First-principles data

Zn$_2$CdMgTe$_4$ in R3m
functional: hybrid DFT (HSE06)
computed bandgap energy: 1.86 eV

wurtzite CdSe in P63mc
functional: hybrid DFT (HSE06)
computed bandgap energy: 1.58 eV
experiment: band gap 1.8 eV (hexagonal)

α-SnSe in Pnma, +1.6% uniaxial strain along [100], other dimensions held
functional: GW (G0W0 from r²SCAN)
computed bandgap energy: 1.07 eV
experiment: unstrained SnSe (orthorhombic, Pnma): band gap 0.9 eV

Cs3TaO2S2 in Imm2
functional: hybrid DFT (HSE06)
computed bandgap energy: 4.02 eV

SrTiPt2 in Cmmm
functional: DFT (PBEsol)
computed bandgap energy: 0.00 eV

Zn$_2$MgS$_2$Te in Imm2
functional: hybrid DFT (HSE06)
computed bandgap energy: 2.09 eV

AgSr$_2$ in Pnnm, at 2 GPa
functional: AM05
computed bandgap energy: 0.00 eV

Cd$_2$ZnFe$_9$ in Cmmm
functional: PBEsol+DMFT
computed bandgap energy: 0.00 eV

SrSc2O4 in C2/m
functional: HISS+SOC
computed bandgap energy: 5.49 eV

RbCsH$_2$ in R3m
functional: hybrid DFT (HSE06)
computed bandgap energy: 3.60 eV

Sr2RuCdO6 in C2/m, #12
functional: hybrid DFT (HSE06)
remark: doubtful
computed bandgap energy: 0.71 eV

Zn$_3$Hg$_4$Se$_2$Te$_5$ in R3m, +2.4% biaxial strain in (11$\bar{2}$0), no Poisson relaxation
functional: hybrid DFT (HSE06)
computed bandgap energy: 0.00 eV